{"formula": "the reaction Pt(CH3)2(cod)* → Pt(CH3)(cod)* + CH3* on Pt(111)", "case": "cod: 1,5-cyclooctadiene", "xc": "rev-vdW-DF2", "remark": "it probably has a faster way to split", "Pt-C bond length in the transition state (breaking bond) [Å]": 2.31, "ν_imag of the transition state (magnitude, slab frozen) [cm⁻¹]": 287, "net adsorbate charge at the transition state from Bader analysis [e]": 0.36, "ΔZPE‡ (forward) [eV]": -0.08}